Computed values

Within PET-OMat-S (machine-learned potential), Cu2GeSe3 [P31m, trigonal] is found to have a lowest zone-center optical phonon frequency (negative if imaginary) of 42.34 cm⁻¹.
ZnIn2SiN4 [I-42m, tetragonal] was studied in DFT (r2SCAN), where its lowest zone-center optical phonon frequency (negative if imaginary) equals 145.5 cm⁻¹.
Within DFT-PBEsol, CrFeCoSn [F-43m] (remark: doubtful) is found to have a lowest zone-center optical phonon frequency (negative if imaginary) of 163.1 cm⁻¹.
Within DFT (LDA), Ge4S2SeTe [Cm, monoclinic] is found to have a lowest zone-center optical phonon frequency (negative if imaginary) of 45.87 cm⁻¹.
Within DFT-PBEsol, MgWRh2 [P4/mmm, tetragonal] (+3% (100) biaxial strain) is found to have a lowest zone-center optical phonon frequency (negative if imaginary) of 123.9 cm⁻¹.
Cs2AgAuTiS4 [C222, orthorhombic] (under 1 GPa pressure) was studied in DFT (r2SCAN), where its lowest zone-center optical phonon frequency (negative if imaginary) equals 28.21 cm⁻¹, its relative permittivity ε_r (electronic contribution, averaged over directions) equals 5.088 and its long-wavelength refractive index n_∞ averaged over polarisation directions equals 2.256.
VS2IBr [P-1] was studied in r2SCAN+D3(BJ), where its lowest zone-center optical phonon frequency (negative if imaginary) equals 66.21 cm⁻¹.
BaCaSn3O8 [Cm, monoclinic] was studied in rigid-ion Morse (force field), where its lowest zone-center optical phonon frequency (negative if imaginary) equals 94.87 cm⁻¹.
ScNi4Cu [F-43m] was studied in DFT (LDA), where its lowest zone-center optical phonon frequency (negative if imaginary) equals 107.9 cm⁻¹.
Within DFT (LDA), Ta2NbPt [Fm-3m, cubic] is found to have a lowest zone-center optical phonon frequency (negative if imaginary) of 122.3 cm⁻¹.
LiNbO3-type LiTaO3 (uniaxial [0001] strain of -1.5%) was studied in PET-OMat-S (machine-learned potential), where its lowest zone-center optical phonon frequency (negative if imaginary) equals 133.5 cm⁻¹, its lattice thermal conductivity (κ_xx + κ_yy + κ_zz)/3 at 300 K equals 6.036 W m⁻¹ K⁻¹, its κ_L perpendicular to c at 300 K equals 5.463 W m⁻¹ K⁻¹, its c-axis component of the lattice thermal conductivity tensor at 300 K equals 7.184 W m⁻¹ K⁻¹ and its direction-averaged lattice contribution to the thermal conductivity at 300 K with every element isotopically pure equals 6.049 W m⁻¹ K⁻¹. Measurements on unstrained LiTaO3 (R3c) find a thermal conductivity of 4.2 W/(m K) (single crystal) and a thermal conductivity of 4.04 W/(m K) (congruent, 48.5% Li/(Li+Ta), bulk).
Within SevenNet-l3i5 (machine-learned potential), CaNi2AgZn2 [P-3m1, trigonal] (with the lattice vectors of CaAu2AgZn2) is found to have a lowest zone-center optical phonon frequency (negative if imaginary) of 42.87 cm⁻¹.
Within PET-MAD-S 1.6 (machine-learned potential), L12 Ni3Sn [Pm-3m, cubic] ((001)-plane biaxial strain: +3%, cell clamped out of plane) is found to have a lowest zone-center optical phonon frequency (negative if imaginary) of 128.3 cm⁻¹.
Within hybrid DFT (HSE06), CuZnAs [P63mc] (+2.4% biaxial strain in the (11-20) plane) is found to have a lowest zone-center optical phonon frequency (negative if imaginary) of 40.45 cm⁻¹.
Within DFT-PBEsol, MgTiAuPd [F-43m, cubic] is found to have a lowest zone-center optical phonon frequency (negative if imaginary) of 71.76 cm⁻¹.
Within DFT-PBEsol, NbRh3Cd2 [P4/mmm, tetragonal] is found to have a lowest zone-center optical phonon frequency (negative if imaginary) of 93.82 cm⁻¹.